{"formula": "Hf2ZrSe4Te2", "sg": "C2/m", "case": "Sb substituting for Se (next to 2 Hf and 1 Zr), 25% Sb", "xc": "LDA", "DOS within ~0.4 eV of EF [states/eV per atom]": 0.379}
{"formula": "Au1 In1 Ni1 Sn1", "sg": "#156", "case": "(11-20)-oriented surface, 8.4 Å thin film", "xc": "vdW-DF2", "vacuum work function [eV]": 4.4}